First-principles data

compound & case & method & remark & result \\
\hline
Mg/Nb co-substituted Pca2₁ Hf₀.₅Zr₀.₅O₂ (Mg on 6.25% of cation sites, Nb on 12.5% of cation sites) & stress-free, one quasi-random Hf13Zr13Nb4Mg2O64 cell & DFT (PBEsol) & not checked against measurements & B_H 195 GPa; G_VRH 100 GPa \\
Cl-covered Ge(111) with one Cl adsorbed on each first-layer Ge atom & recoil ejection of GeCl from the surface, kick along the outward normal to the group GeCl as a whole, which has 3 Ge-Ge bonds to the surface and whose Ge lies 2.16 Å below the highest atom, 1.25 nm² cell at 0 K, one trajectory after a recoil of 5.81 eV & r²SCAN molecular dynamics & - & max. GeCl restoring force 3.27 eV/Å; outward z-displacement of GeCl at the point of maximum force 1.04 Å; ejection angle from the surface normal as the GeCl clears the surface 6 degrees; lateral center-of-mass kinetic energy of GeCl upon detachment from the surface 0.01 eV; kinetic part of the GeCl rovibrational energy at escape 0.03 eV; slab kinetic energy at the moment of GeCl escape 0.93 eV \\
bare Cu2O(111) & reaction AlMe3 → AlMe2* + Me* (dissociative adsorption), 1.24 nm² cell & HSE06-D3(BJ)//r²SCAN+rVV10 & r2SCAN+rVV10 missed its lab check on barriers; the reference surface relaxed to a lower form; the saddle covers only part of the step & barrier height ΔE‡ referenced to the adsorbed reactant state 0.25 eV; saddle-point energy relative to the reactant asymptote -2.43 eV; reverse activation energy 0.66 eV \\
hafnon (HfSiO₄) & Sc atom occupying a Hf lattice site, charge -1, atom: Si with 4 O at 1.61 to 1.63 Å, 3.0 Å from the defect & PBEsol ΔSCF on r²SCAN geometries & such values missed their lab check; the frozen core may make Si's shifts 10 to 20% too large & ΔBE(Si 2p) vs. defect-free bulk -0.48 eV \\
amorphous SnO2 & one Ne atom, at one cell's bottleneck, in a ring of 5 Sn and 5 O atoms, centred 1.67 Å from the nearest atom of the undisturbed glass, closest contact Ne to O 2.22 Å & r²SCAN on r²SCAN+rVV10 geometries & not checked against measurements; a learned potential made the glass & energy barrier for permeation from the gas phase to the highest saddle point on the most favourable path through the glass 1.93 eV; migration barrier from the lowest-energy site to the highest saddle point on the most favorable path through the glass 1.62 eV \\
WS₂ & recoiling S atom, 2H polytype, bonded to 3 W, 150-atom cell at 0 K, at r2SCAN+rVV10's lattice, kicked about 3° off [0001], 47° from pointing at a bonded neighbour, on a line that passes 0.2 Å from the S atom 3.1 Å ahead, one trajectory after a recoil of 35.7 eV & PBEsol on r²SCAN geometries & not checked against measurements & stored defect energy after relaxation 6.06 eV \\
cleavage of adsorbed cyclo[CH(SiI)CHCHCHCH] into adsorbed cyclopentadienyl and adsorbed SiI on the Si-terminated Mo₅Si₃(110) surface & - & r²SCAN+rVV10//rev-vdW-DF2 & not checked against measurements; a bond is so stretched that an adsorbate may be little more than its pieces & reaction energy E_rxn, non-interacting separate adsorbates 0.53 eV \\
oxygen ingress at the Ni/Si-terminated (010) face of NiSi & axes b < a < c, the most weakly bound atom of an adsorbed layer of 5.2 O atoms/nm² (3 per cell), with the others left on the surface, from its most stable site on the surface to that up to 2.15 Å deep & r²SCAN+rVV10 on rescaled rev-vdW-DF2 geometries & not checked against measurements; a lower route may have been missed & ZPE-uncorrected overall barrier 2.40 eV \\
bare Cu(111) & band of the symmetric C-H stretch of CH3 bonded to N (2 modes per cell) at the reacting site after the step SiMe3(NMe2) → SiMe3* + NMe2*, 0.9 nm² cell & rev-vdW-DF2 & the product may have lower forms & average bond length for the stretching mode 1.109 Å \\
the aqueous cleavage of the Si-N bond of Si(NHSiH3)(NH2)2-NHSiH3 (a cluster model of silicon nitride) by water (helped by NH3) & 3 further explicit waters, etchant at 1 mol/L, associative path & ωB97M-V/SMD//B3LYP-D4 & this method missed its lab check; the change with temperature is unreliable; ωB97M-V's Si-N barriers are far below those from measured etch rates & activation free energy at 80 °C (largest rise from the reactants or any earlier minimum) 81.8 kJ/mol; log10 of the Eyring rate constant per bond (s⁻¹) at 80 °C and 1 M etchant 0.8 \\
amorphous In-Ga-Zn-O (In:Ga:Zn = 1:3:2) & Ga atom (neighbours O at 1.89, 1.95, 2.01 and 2.14 Å; H at 1.58 Å; nearest metal Ga at 2.81 Å; 1.58 Å from the defect) at an O vacancy with one H 3.6 Å away (charge -1; as H on metal; the missing O was bonded to 1 Ga and 3 Zn; the metals nearest to the vacant site are Zn at 1.2 Å, Ga at 1.6 Å, Zn at 2.4 Å, Ga at 3.0 Å and Ga at 3.5 Å) & r²SCAN ΔSCF & not checked against measurements; a learned potential made the glass; metals trap two of the electrons, and in HSE06 such forms are almost never as stable as charge +1; without the cell's charged background, about 0.2 eV higher per unit of positive charge & Ga 2p core-level shift (CLS) from the mean Ga binding energy in the pristine film -0.07 eV \\
rhombohedral perovskite LaAlO₃ & N-N pair (N_O–N_O), charge 0 & r2SCAN meta-GGA & such values missed their lab check & initial-state chemical shift of the oxygen 1s binding energy for one atom 3.7 Å from the centre of the defect, referenced to the perfect lattice 0.19 eV; initial-state chemical shift of the oxygen 1s binding energy for one atom 3.9 Å from the centre of the defect, referenced to the perfect lattice 0.22 eV \\
bare GaAs (110) substrate & C atom (in C2H5; bonded to 2 H and C, and to Ga of the surface) of reacted GaEt3 (split into C4H10Ga (on As) and C2H5 (on Ga)), coverage 0.74 per nm² & r²SCAN on r²SCAN+rVV10 geometries & other products may be lower & net Bader charge of the carbon atom in the ground state -0.30 e; Bader charge of C with the core hole (hole charge included) -1.15 e; adsorbate's uptake of Bader electrons in response to core ionisation (overstates the charge transfer) 0.41 \\
atomic Na on a single SnS₂ sheet (1T polytype, isolated adatom) & - & r²SCAN+rVV10 & this method missed its lab check on barriers; may depend on the cell and k-mesh & E_a for hopping along the fast-diffusion direction 0.118 eV \\
amorphous In-Zn-O with In:Zn = 5:1 & O atom (bonded to 4 In at 2.13 to 2.44 Å), defect-free, quenched sample 7 & HSE06 on r²SCAN geometries & such values missed their lab check; a learned potential made the glass & ¹⁷O C_Q 2.27 MHz \\
amorphous In-Ga-Zn-O (In:Ga:Zn = 5:1:3) & Zn atom (bonded to 5 O; 2.96 Å from the defect) at interstitial H (charge +1; as a hydroxyl; nearest metals Ga at 2.3 Å, In at 2.5 Å, Ga at 2.8 Å, In at 2.9 Å and Zn at 3.0 Å) & r2SCAN meta-GGA & such values missed their lab check; a learned potential made the glass; includes a lasting rearrangement of the glass & ⁶⁷Zn NMR quadrupolar coupling parameter C_Q -22.1 MHz; asymmetry parameter η of the electric field gradient tensor 0.69 \\
α-cristobalite SiO2(101) with 4.9 Si-H per nm² & O atom (in HO2; bonded to H and O) of reacted O2 (turned into HO2 (with H from the slab, on Si)), coverage 0.61 per nm² & r²SCAN on r²SCAN+rVV10 geometries & other products may be lower; less sure, as electrons probably drifted into a level that the hole pulls down & Bader charge of O with the core hole (hole charge included) -0.56 e; adsorbate's uptake of Bader electrons in response to core ionisation (overstates the charge transfer) 0.23 \\
non-crystalline ZrO₂ layer over a non-crystalline Al₂O₃ underlayer & O atom (bonded to 1 H at 0.97 Å and 3 Zr at 2.18 to 2.31 Å; bonded to the added H; 4.0 Å into the amorphous ZrO2 from the interface) at interstitial H (charge +1; 4.1 Å into the amorphous ZrO2 from the interface) in a stack & PBEsol ΔSCF on HSE06 geometries & atoms' shifts narrowly missed their lab check; one small model of the interface & E_B − ⟨E_B⟩ for O 1s (average taken inside the amorphous ZrO₂ without the defect) 1.92 eV; initial-state component of the O 1s binding-energy shift, referenced to the average peak position inside the pristine a-ZrO₂ 1.05 eV; final-state contribution to the O 1s core-level shift relative to the mean line inside defect-free amorphous ZrO₂ 0.87 eV \\
SiO₂/4H-SiC structure with polar interfaces & interstitial C (charge +2; 6.8 Å into the 4H-SiC from the interface at the Si face (0001) of 4H-SiC; nearest its centre are C at 0.0 Å, C at 1.3 Å and Si at 1.9 Å) in a stack & PBEsol on HSE06 geometries & atoms' shifts narrowly missed their lab check; one small model of the interface & defect-induced initial-state C 1s binding-energy shift for one atom 3.1 Å from the defect center (lower-valued of 2 site types at that distance) 0.88 eV; average initial-state C 1s BE shift due to the defect for the 2 atoms in the higher-valued of 2 groups 3.1 Å from its center 0.95 eV; mean initial-state Si 2p core-electron binding energy shift (ΔCEBE) induced by the defect on 2 atoms lying 3.1 Å from its centre 0.71 eV; initial-state C 1s binding energy shift due to the defect, for a single atom 3.2 Å from the defect centre 1.04 eV; initial-state Si 2p binding energy shift due to the defect, for a single atom 3.5 Å from the defect centre 0.70 eV \\
the reactant complex of the gas-phase protolysis Rh(Me-amd)(CO)2 + N2H4 → Rh(NH2NH)(CO)2 + HMe-amd & singlet; HMe-amd: N,N'-dimethylacetamidine, Me-amd: N,N'-dimethylacetamidinate & ωB97X-D3(BJ) & - & H–N distance (bond formed in the reaction) 1.81 Å; Mayer bond order of the H–N bond formed in the reaction 0.10 \\
gaseous MoO2(Si(OH)3)Br & - & ωB97X-D3(BJ) & a species has a lower, rearranged form & molecular dipole moment 2.02 D \\
β-Si₃N₄(0001) (NH₂: 6.0 nm⁻², NH: 6.0 nm⁻²) & etch step (*N)2(*NH)Ti(NH2) + HCl(g) → (*N)2(*NH)TiCl + NH3(g) (HCl replacing NH2; Ti in place of the reacting Si atom), 1.50 nm² cell & r²SCAN+rVV10 & this method missed its lab check on barriers; a higher saddle may lie on the way; the saddle covers only a later part of the step & activation energy relative to the start of the reaction path 0.11 eV; saddle-point energy relative to the separated-reactant asymptote -1.39 eV; overall activation barrier including desorption (largest uphill energy difference from any state to a later one) 0.17 eV \\
gaseous TiCl4(SMe2) & name: tetrachloro(dimethyl sulfide)titanium & binary-encounter-Bethe (BEB) theory on G0W0 levels//ωB97X-D3(BJ) & not checked against measurements & rate coefficient for ionization by electron impact (Maxwell–Boltzmann distribution, k_BT_e = 2 eV) 5.8e-16 m³/s; rate coefficient for ionization by electron impact (Maxwell–Boltzmann distribution, k_BT_e = 3 eV) 5.4e-15 m³/s; rate coefficient for ionization by electron impact (Maxwell–Boltzmann distribution, k_BT_e = 5 eV) 3.7e-14 m³/s; rate coefficient for ionization by electron impact (Maxwell–Boltzmann distribution, k_BT_e = 10 eV) 2e-13 m³/s \\
F on Se's site in free-standing monolayer WSe2 (2H) under 4% biaxial tension & - & rev-vdW-DF2 & such values missed their lab check & donor level (+/0) above E_v 0.49 eV; donor level (+/0) below E_c 0.60 eV; ε(+1/0) − E_vac -4.93 eV \\